First-principles data

Formula & Symmetry & System & Theory & Remark & Surface energy [J m-2] \\
\hline
Y3CoTe & P21/m & (010) surface, 3.9 Å thick & vdW-DF-cx & doubtful: it includes the strain energy of another functional's geometry & 1.38 \\